## triclinic Ge4Se3S (P-1, No. 2), Pd_{Ge}, chemically ordered alloy, 2i lattice site, coordination shell of 1 S and 2 Se with mean radius 2.53 Å
r2SCAN+rVV10 results
nearest-neighbor Pd-S distance (charge state 0): 2.44 Å
palladium displacement from the lattice site in the 0 charge state: 1.32 Å
nearest-neighbor Pd-S distance (charge state -1): 2.47 Å
palladium displacement from the lattice site in the -1 charge state: 1.33 Å
nearest-neighbor Pd-Ge distance (charge state -2): 2.50 Å
palladium displacement from the lattice site in the -2 charge state: 1.03 Å